CCSD(T)//ωB97X-D3(BJ) predicts that the gas-phase dissociative ionization e⁻ + SnMe3(NH2) → SnMe3 + NH2⁺ + 2 e⁻ (remark: not checked against measurements) has a thermochemical threshold energy at 0 K of 14.48 eV.
r2SCAN on HSE06 geometries gives a Sn-for-Si substitution in α-quartz SiO₂ (charge -1, spin 1/2, about C1 symmetry, nucleus: O with 1 Si at 1.59 Å and 1 Sn at 2.03 Å, 2.03 Å from the atom with the most spin) (remark: a lower, rearranged state exists; in a test radical the isotropic part was over 25% off the all-electron value) an isotropic ¹⁷O hyperfine coupling a of -129 MHz and an axial ¹⁷O hyperfine coupling b (A∥ = a + 2b) of -28.8 MHz.
RPBE on rescaled rev-vdW-DF2 geometries gives inward diffusion of H at the Cu(111) surface (the most weakly bound atom of an adsorbed layer of 9.9 H atoms/nm² (5 per cell), with the others left on the surface, from its most stable site on the surface to that up to 2.15 Å deep) (remark: not checked against measurements; the saddle leads to a state with another adatom moved) an overall barrier (without zero-point energy) of 0.73 eV.
DFT-PBEsol gives pseudomorphic Cu on Ti(0001) (remark: the same calculation in r2SCAN+rVV10 missed its lab check on wetting; the slab's magnetism may be an artefact) an energy per atom to add monolayer 1 from the unstrained bulk metal (negative if it wets) of -0.15 eV, an energy per atom to add monolayer 2 from the unstrained bulk metal of 0.37 eV, an energy per atom to add monolayer 3 from the unstrained bulk metal of 0.31 eV, a change in surface energy from the first monolayer, against the bulk metal of -0.33 J/m², a binding energy per atom of the first monolayer against free atoms (positive if bound) of 4.23 eV and an energy per atom to bury the first monolayer under the substrate's top layer of 0.55 eV.
r2SCAN+rVV10 gives wurtzite-type AlN with scandium substituted on 41.7% of the cation sites ((0001) film, -1% epitaxial strain, one Al₂₈Sc₂₀N₄₈ SQS supercell) a mean Bader charge of Al of 2.49 e, a mean Bader charge of Sc of 1.88 e and a mean Bader charge of N of -2.23 e.
LAK on r2SCAN geometries gives an O atom (bonded to 4 In at 2.17 to 2.53 Å) in In-Ga-Zn oxide (amorphous, 4:1:1 metal atomic ratio) (pristine, quenched model 1) (remark: such values missed their lab check; a learned potential made the glass) a quadrupole coupling C_Q of ¹⁷O of 5.16 MHz.
optB86b-vdW predicts that a van der Waals stack of 8 WSe₂ monolayers in AbA BcB CaC AbA BcB CaC AbA BcB registry (site order: bottom to top, uppercase = anion) (remark: not checked against measurements) has a mean electrostatic potential at layer 2's atoms minus layer 1's (from the bottom) of -41.0 mV, a mean electrostatic potential at layer 3's atoms minus layer 2's (from the bottom) of -50.7 mV, a mean electrostatic potential at layer 4's atoms minus layer 3's (from the bottom) of -50.8 mV, a mean electrostatic potential at layer 5's atoms minus layer 4's (from the bottom) of -50.6 mV, a mean electrostatic potential at layer 6's atoms minus layer 5's (from the bottom) of -50.7 mV and a mean electrostatic potential at layer 7's atoms minus layer 6's (from the bottom) of -51.0 mV.
harmonic transition-state theory on r2SCAN+rVV10//rev-vdW-DF2 gives the surface reaction RuO(C₆H₆)_ads → RuO_ads + C₆H₆_ads over Ru(10-11) (remark: the same calculation in rev-vdW-DF2 missed its lab check on barriers; close to its periodic image, so may depend on the cell's size) a log10 of the forward rate constant in s⁻¹ (200 °C) of 11.2, a log10 of the forward rate constant in s⁻¹ (300 °C) of 11.4, a log10 of the forward rate constant in s⁻¹ (400 °C) of 11.5 and a log10 of the backward rate constant in s⁻¹ (300 °C, per site at unit coverages) of 7.8.
PBEsol on r2SCAN+rVV10 geometries gives a free-standing (011) film of 8 cation layers cut from polar orthorhombic (Pca21) HfO2 (polar axis c, with 1 H2O taken up on each face per 37 Å² cell) (remark: not checked against measurements; sensitive to the arrangement of H) a vacuum level at the polarization's positive face minus that at its negative face of -2.18 eV.
PBEsol (partly with r2SCAN force constants) + T-matrix and Boltzmann transport gives a Be-for-Ga substitution in GaN (q = -1, defect density 1×10²⁰ cm⁻³, RTA at 300 K, without phonon-carrier scattering) (remark: the same calculation in r2SCAN missed its lab check on dopants that give free carriers; the defect's scattering is probably a little low) a phonon frequency (below which 50% of the heat is carried) of 2.4 THz and a phonon mean free path (below which 50% of the heat is carried) of 690 nm.
binary-encounter-Bethe (BEB) theory on Hartree-Fock orbitals with an ωB97M-V threshold gives gaseous TiCl2I (name: dichloroiodotitanium) (remark: not checked against measurements; its ionization threshold is unsure; Hartree-Fock's electronic state may differ from DFT's) a peak total electron-impact ionization cross section of 14.2 Å² and an electron energy at the peak of the ionization cross section of 64 eV.
DFT-HSE06 predicts that LiRh₂Ge (space group Fm-3m) (r2SCAN lattice parameters and atomic positions) has a mean Fermi velocity of 10.5 ×10⁵ m/s.
rev-vdW-DF2 with spin-orbit coupling gives 3R-stacked bilayer WS₂ (AbA BcB) (with +2% biaxial strain applied, stacking notation starts at the bottom, capitals mark anions) (remark: not checked against measurements) a splitting of the top two valence bands at K of 76 meV and a mean electrostatic potential at the upper layer's atoms minus the lower's of -66.6 mV.
ωB97X-D3(BJ) predicts that gaseous Si(tBu)Cl3⁻ (doublet, anion of: (tert-butyl)trichlorosilane) has a lowest Hirshfeld spin population on one Cl atom of 0.05 and a highest Hirshfeld spin population on one Cl atom of 0.18.
DFT-r2SCAN predicts that a Zn atom (neighbours O at 1.96, 1.97 and 2.08 Å; H at 1.65 Å; nearest metal Zn at 2.87 Å; 1.65 Å from the defect) at interstitial H (charge -1; as H on metal; nearest metals Zn at 1.7 Å, In at 2.0 Å, Zn at 2.4 Å, Zn at 3.1 Å and Ga at 3.3 Å) in amorphous In-Ga-Zn oxide (In:Ga:Zn = 1:1:4) (remark: not checked against measurements; a learned potential made the glass; usually not the lowest form at this charge; without the cell's charged background, about 0.2 eV higher per unit of positive charge; with the core hole its sign may differ) has an initial-state Zn 1s binding-energy shift (relative to its element's mean in the defect-free film) of 0.64 eV and an initial-state Zn 1s binding-energy shift (relative to the same atom without the defect) of 0.54 eV.
HSE06 on r2SCAN geometries gives an O atom (bonded to 1 In, 1 Ga and 2 Zn; 2.52 Å from the defect) at an O vacancy (charge +2; the missing O was bonded to 2 Ga and 2 Zn; nearest metals Ga at 2.1 Å, Zn at 2.2 Å, Zn at 2.3 Å, Ga at 2.3 Å and In at 3.4 Å) in a-InGaZnO₄ obtained at a quenching rate of 3 K ps⁻¹ (remark: such values missed their lab check; a learned potential made the glass) a quadrupole coupling C_Q of ¹⁷O of 1.15 MHz.